orthorhombic Co1 O6 Pt3 (space group Cmmm) by hybrid DFT (HSE06) → calculated bandgap 1.33 eV
hexagonal Ag1 La1 Mg1 (space group P-62m) by DFT (r2SCAN) → calculated bandgap 0.00 eV